Computed values

Crystal & Space group & System & Theory & Remark & Result \\
\hline
1T-TiS₂ & P3̄m1, No. 164 & - & LDA & doubtful & density of states within about 0.4 eV of the Fermi energy 0.221 states/eV per atom \\
Sn₂Ge₄Se₃Te₃ (010) surface & Cm, No. 8 & d_slab = 6.3 Å & PBE & doubtful: it includes the strain energy of another functional's geometry & surface energy per unit area 0.29 J/m² \\